Crystal & Space group & System & experiment & Method & Remark & Result \\
\hline
tetragonal GaIn$_{3}$Mg$_{4}$Ba$_{2}$ & P-4m2, tetragonal & B$_{\mathrm{i}}^{0}$ center, 30-atom cell, from the pure elements & - & r2SCAN & - & defect formation energy 1.4 eV \\
InGaAl2N4 & I-42m & Mg substituting for Al, 1 in 8 & - & AM05 & doubtful & net spin magnetization integrated over the cell 0.066 Bohr magnetons; largest on-site spin moment 0.008 Bohr magnetons \\
orthorhombic AlW$_{2}$Ge$_{3}$ & Amm2, orthorhombic & - & - & PET-OMAD-S (machine-learned potential) & - & E$_{f}$ -0.1 eV/atom \\
tetragonal ZnRhMg & I4/mmm, tetragonal & - & - & PET-OMat-S (machine-learned potential) & - & E$_{f}$ -0.3 eV/atom \\
Mn2TiCrTe6 & R3 & - & - & HSE06 & - & largest on-site spin moment 4.488 Bohr magnetons \\
SiSe2 & P21/c & - & SiSe2 (phase not stated): band gap = 2.4 eV & DD-PBE0 & - & calculated widest gap in the density of states around E$_{F}$ 3.525 eV; calculated energy gap between occupied and unoccupied states 3.525 eV \\
orthorhombic TlMgKSiTe$_{4}$ & I222, orthorhombic & Br$_{\mathrm{Te}}$ center, 1 in 16 & - & vdW-DF-C09 & doubtful: it includes the strain energy of another functional's geometry & substitutional energy -0.4 eV \\
Sr4P2ClBr & P2/m & K substituting for Sr (next to 1 Br, 2 Cl and 3 P), 1 in 16 & - & r2SCAN & - & net spin magnetization integrated over the cell 1 Bohr magnetons; largest on-site spin moment 0.288 Bohr magnetons \\
Ag2CdSiS2Se2 & Fmm2 & - & - & r2SCAN & - & conduction-band effective mass 0.16 mₑ \\
Mg5Sb & Cmmm & - & - & BEEF-vdW & doubtful: it includes the strain energy of another functional's geometry & E$_{f}$ -0.1 eV/atom \\
tetragonal Ga$_{5}$YLa$_{4}$ (110) surface & P4/mmm, tetragonal & 7.8 Å film & - & PBEsol & - & N(E) within ~0.2 eV of E$_{F}$ 1.155 states/eV per atom \\
tetragonal CrW$_{2}$V$_{5}$ (100) surface & I4/mmm, tetragonal & 6.3 Å film & - & HISS & - & N(E) within ~0.2 eV of E$_{F}$ 0.816 states/eV per atom \\